Computed values

Calculations on vanadium aluminium carbide MAX phase ((0001) in-plane biaxial strain of -2%) with DFT-r2SCAN yield a V/N of 11.5 A^3/atom. With DFT-PBE, we obtain for BiSnFeSr (I4/mmm) an electronic DOS in a window of about ±0.2 eV centered on the Fermi energy of 1.052 states/eV per atom and a largest local spin magnetic moment μ_spin of 2.362 μB. With PET-MAD-S 1.6 (machine-learned potential), we obtain for Cd2AsI (R-3m) (remark: without LO-TO splitting) a highest optical phonon frequency at Γ of 138 cm^-1. Calculations on NbHfSi2 (Immm) with PET-OMat-S (machine-learned potential) yield a lowest Γ-point phonon frequency excluding acoustic modes (imaginary reported as negative) of 25.45 cm^-1. Calculations on ordered KCl0.5Br0.5 (P4mm) with HSEsol yield a calculated bandgap of 5.08 eV. Calculations on MgTlH3 (Pm-3m) with DFT-PBEsol yield a CBM effective mass of 0.24 m_e. Calculations on MnAg2Si (Fm-3m) with DFT (LDA) yield a total magnetic moment per atom of 0.98 Bohr magnetons per atom. With rigid-ion Morse (force field), we obtain for ordered Ca0.5Sr0.5ZrO3 (P4/mmm) a V/N of 14.2 A^3/atom. Calculations on SnTi2Ba3O9 (Amm2) with DFT-PBE yield a CBM effective mass of 2.55 m_e. With PBE+D3(BJ), we obtain for TaWS4 (R3m) an electronic DOS in a window of about ±0.2 eV centered on the Fermi energy of 0.377 states/eV per atom. With DFT-r2SCAN, we obtain for silver tantalate (AgTaO3) (R-3c) a density of 9.235 g/cm³, an average distance from each atom to its closest neighbor of 2.080 angstrom, an a of 5.522 angstrom, a c of 13.76 angstrom and an average Ag-site bond length (6 nearest neighbors) of 2.626 angstrom. Measurements on AgTaO3 (perovskite type) find a density of 9.244 g/cm³ (X-ray cell volume). Calculations on lithium nitrate (LiNO3) (R-3c) with DFT (LDA) yield a V/N of 8.7 A^3/atom. Calculations on HfSiC2 (P63mc) (P3m1 atomic arrangement with 50% mixed pairs) with MACE-MPA-0 (machine-learned potential) yield a V/N of 13.5 A^3/atom. With MACE-MPA-0 (machine-learned potential), we obtain for Pt2Si3 (P63/mmc) ((0001) in-plane biaxial strain of -2.25%) a lowest Γ-point phonon frequency excluding acoustic modes (imaginary reported as negative) of 46.14 cm^-1. Calculations on SnCd3Te4 (Pm-3m) with PET-OMat-S (machine-learned potential) yield a G_H of 20.54 GPa, a Young's modulus E in the Hill approximation of 52.88 GPa, a ν_VRH of 0.287, a longitudinal sound speed in the polycrystalline material of 3.192 km/s, a polycrystalline shear wave velocity of 1.745 km/s and a Debye temperature from elastic wave velocities of 187.0 K. With PBE+U, we obtain for Cr3VMn2O8 (C2/m) an a of 10.52 angstrom, a unit-cell edge length b of 6.103 angstrom, a c of 6.101 angstrom and a lattice angle β of the conventional cell of 125.3 degrees. Calculations on InAu (Pm-3m) with PET-OMat-S (machine-learned potential) yield a V/N of 21.6 A^3/atom. With revTPSS, we obtain for bismuth trioxide (Bi2O3) (P-3m1) a CBM effective mass of 0.25 m_e. With HSE06@PBE, we obtain for ordered Na0.5Li0.5BF4 (Amm2) ((010) in-plane biaxial strain of -0.5%) a calculated bandgap of 10.53 eV. Calculations on SiGe (P63mc) (on the lattice of SiSn) with DFT-PBE (remark: doubtful) yield a C44 of 31.39 GPa, a ν_VRH of -0.110, a longitudinal sound speed in the polycrystalline material of 4.671 km/s, a polycrystalline shear wave velocity of 3.463 km/s and a Debye temperature from elastic wave velocities of 365.6 K. With PET-OMAD-S+D3(BJ) (machine-learned potential), we obtain for Hg2Cd5SeTe6 (Imm2) a lowest Γ-point phonon frequency excluding acoustic modes (imaginary reported as negative) of 12.72 cm^-1. Calculations on Li2SbNbO6 (R-3) (+2% uniaxial strain parallel to [11-20]) with DFT-PBE (remark: doubtful: it includes the strain energy of another functional's geometry) yield an energy relative to the unstrained structure of -1.843 meV/atom. With DFT-PBE, we obtain for Ir4InCuO8 (F-43m) an electronic DOS in a window of about ±0.4 eV centered on the Fermi energy of 0.311 states/eV per atom. Calculations on ferroelectric orthorhombic hafnium dioxide with DFT-PBEsol yield an a of 5.224 angstrom, a unit-cell edge length b of 5.019 angstrom, a c of 5.042 angstrom, a density of 10.57 g/cm³ and an average distance from each atom to its closest neighbor of 2.062 angstrom. Measurements on HfO2 (phase not stated) find a density of 10.01 g/cm³.